Calculated properties

## AsBa$_{3}$Pt in P2$_{1}$/c, no. 14
r2SCAN+rVV10 results
4p orbital population per As atom (occupied states): 4.9
normalized first moment of the occupied As 4p projected density of states about E$_{F}$: -1.88 eV

## hafnium monoboride in Cmcm, no. 63
r2SCAN results
remark: metallic, and in good metals electrons carry most of the heat
electronic contribution to the thermal conductivity at 300 K (Wiedemann–Franz law): 42 W m-1 K-1
Pugh's ductility index (B/G): 1.15
longitudinal wave velocity: 6.00 km/s
sound velocity v$_{T}$ (shear mode): 3.80 km/s
mean sound velocity v$_{m}$: 4.18 km/s
Θ$_{D}$: 531 K
κ$_{L}$,min: 1.4 W m-1 K-1

## Ag$_{2}$MnTe$_{3}$ in C2/c, no. 15
r2SCAN+rVV10 results
mean atomic volume: 25.2 Å^3/atom

## CoF$_{8}$Na$_{6}$ in Fm$\bar{3}$m, no. 225
HSE06 results
max. abs. magnetic moment per Co atom (within atomic spheres): 2.65 μ_B

## AgGa$_{3}$Mg$_{4}$ in Pmma, no. 51
r2SCAN results
silver 4d density of states at the Fermi energy per eV per silver atom: 0.038
gallium 4s density of states at the Fermi energy per eV per gallium atom: 0.092
gallium 4p density of states at the Fermi energy per eV per gallium atom: 0.43

## YV2Al20 in Fd-3m
r2SCAN results
minimum V–Al interatomic distance: 2.55 Å
first-neighbor distance r(Al–Al): 2.68 Å
minimum Y–Al interatomic distance: 3.12 Å

## La3Ru8P8 in P4/mmm
r2SCAN results
average Bader volume of La: 21.4 Å³
average Bader volume of Ru: 16.9 Å³
average Bader volume of P: 18.7 Å³

## BeCl$_{4}$RbTl in P2$_{1}$/m, no. 11
r2SCAN+rVV10 results
calculated band gap: 5.10 eV